First-principles data

A Se atom occupying a Te lattice site (site 2 of 2) in monoclinic Cu2CdSnSTe3 in Cm, no. 8 (1 in 12) was studied in SevenNet-0 (machine-learned potential), where its substitution energy equals -0.27 eV.
An In atom occupying a Mg lattice site in tetragonal MgLa5Sc2 in I4mm, no. 107 (1 in 4) was studied in PBEsol, where its substitution energy equals -0.86 eV.